crystal; symmetry; method; remark; enthalpy of formation [eV/atom]
SrAuNiBiSb; P4/nmm; SCAN; doubtful: it includes the strain energy of another functional's geometry; -0.6